DFT results

ZrTi4N6 (Cmcm), neutral N vacancy, N-rich | DFT (r2SCAN) | formation energy E_f: 2.6 eV
C16 Zr2Ni (I4/mcm), neutral Ni vacancy, Ni-rich | DFT (r2SCAN) | formation energy E_f: 1.9 eV
CaNiGe2O6 (C2/c, No. 15), Vac_Ni^{0}, nickel-rich environment | r2SCAN+U | formation energy E_f: 6.0 eV
Mg3ZnS4 (P-43m, No. 215), Vac_Zn^{0}, zinc-rich environment | DFT (r2SCAN) | formation energy E_f: 5.3 eV
InAsSe3 (R3m), neutral Se vacancy, Se-rich | HSE06+D3 | formation energy E_f: 1.4 eV
HfZr2Se6 (P-3m1), neutral Se vacancy, Se-rich | r2SCAN+rVV10 | formation energy E_f: 3.2 eV
ilmenite-type lithium niobate, Vac_Nb^{0}, niobium-rich environment | DFT (r2SCAN) | formation energy E_f: 13.0 eV
Cd3BeSe4 (P-43m), neutral Se vacancy, Se-rich | r2SCAN+rVV10 | formation energy E_f: 2.4 eV
Sc2Hf2N3 (C2/m, No. 12), Vac_N^{0}, nitrogen-rich environment | DFT (r2SCAN) | formation energy E_f: 4.6 eV
UPd2Al3 (P6/mmm, No. 191), Vac_Al^{0}, aluminum-rich environment | DFT (r2SCAN) | formation energy E_f: 2.2 eV
SrMg2Ag (Cmcm, No. 63), Vac_Sr^{0}, strontium-rich environment | DFT (r2SCAN) | formation energy E_f: 2.2 eV
Ca2Pd4Ge3 (Cmcm, No. 63), Vac_Ca^{0}, calcium-rich environment | DFT (r2SCAN) | formation energy E_f: 3.0 eV
Cu2Al2Te3S (C2, No. 5), Vac_Cu^{0}, copper-rich environment | r2SCAN+rVV10 | formation energy E_f: 0.2 eV
BiScTe3 (R3m, No. 160), Vac_Bi^{0}, bismuth-rich environment | DFT (r2SCAN) | formation energy E_f: 1.7 eV
Sr3Pt4In4 (Immm, No. 71), Vac_In^{0}, indium-rich environment | DFT (r2SCAN) | formation energy E_f: 1.8 eV
ScGaO3 (C2/m, No. 12), Vac_O^{0}, oxygen-rich environment | DFT (r2SCAN) | formation energy E_f: 4.8 eV
Bi3ScS6 (R-3, No. 148), Vac_Bi^{0}, bismuth-rich environment | r2SCAN+rVV10 | formation energy E_f: 3.3 eV
ZnGaAsS (R3m, No. 160), Vac_Zn^{0}, zinc-rich environment | r2SCAN+rVV10 | formation energy E_f: 2.8 eV
CaPtGe (Pnma), neutral Ca vacancy, Ca-rich | DFT (r2SCAN) | formation energy E_f: 3.2 eV
Hf6IrN4 (Cmcm), neutral N vacancy, N-rich | DFT (r2SCAN) | formation energy E_f: 3.7 eV
La3GaTe2 (Fddd, No. 70), Vac_Te^{0}, tellurium-rich environment | r2SCAN+rVV10 | formation energy E_f: 4.6 eV
Tl2HgSnTe4 (I-42m, No. 121), Vac_Sn^{0}, tin-rich environment | r2SCANh | formation energy E_f: 2.0 eV
Zr2GaN (P63/mmc), neutral Ga vacancy, Ga-rich | DFT (r2SCAN) | formation energy E_f: 2.8 eV
Sr5Pt2Zn5 (C2/m, No. 12), Vac_Zn^{0}, zinc-rich environment | DFT (r2SCAN) | formation energy E_f: 0.5 eV
In4SbSe3 (I4/mmm), neutral In vacancy, In-rich | r2SCAN+rVV10 | formation energy E_f: 0.3 eV
Ti4BeN2 (Cmcm, No. 63), Vac_N^{0}, nitrogen-rich environment | DFT (r2SCAN) | formation energy E_f: 4.8 eV
In2SnSe (I-42d, No. 122), Vac_In^{0}, indium-rich environment | r2SCAN+rVV10 | formation energy E_f: 1.5 eV
BaGa2Se4 (Cccm), neutral Se vacancy, Se-rich | r2SCAN+rVV10 | formation energy E_f: 2.8 eV
ZnMoO4 (zinc molybdate) (P2/c, No. 13), Vac_O^{0}, oxygen-rich environment | DFT (r2SCAN) | formation energy E_f: 4.4 eV
chalcopyrite cadmium tin phosphide, Vac_Cd^{0}, cadmium-rich environment | DFT (r2SCAN) | formation energy E_f: 3.0 eV
Pb2TeS (R-3m, No. 166), Vac_S^{0}, sulfur-rich environment | DFT (r2SCAN) | formation energy E_f: 2.3 eV
Tl2TeS3 (Pnma), neutral S vacancy, S-rich | DFT (r2SCAN) | formation energy E_f: 0.7 eV